Computed values

## LaPd4Si (Cmmm, #65)
MACE-MPA-0 (machine-learned potential) results
remark: without LO-TO splitting
highest zone-center phonon frequency: 262 cm-1